TlTbSe2 (space group R-3m) by r²SCAN+rVV10 -> density 7.56 g/cm³, energy above competing phases -50 meV/atom; vs experiment: TlTbSe2 (monoclinic): density 7.22 g/cm³ (X-ray)